{"compound": "bond scission of adsorbed RuO(OH) that gives RuO2* and H* on ruthenium (10-15)", "method": "RPBE//rev-vdW-DF2", "activation energy (E_a) relative to the adsorbed reactant state [eV]": 0.85}
{"compound": "the reaction N2H4* → NH2NH* + H* on Mo(110) precovered with 2.7 CH2CHCH2 per nm²", "system": "1.12 nm² cell", "method": "rev-vdW-DF2", "remark": "this method missed its lab check on clean surfaces' barriers", "activation energy (E_a) relative to the adsorbed reactant state [eV]": 0.53, "transition-state energy relative to the separately adsorbed products [eV]": 1.99, "ΔE_TS relative to the clean surface (gas-phase reference for both) [eV]": 0.59}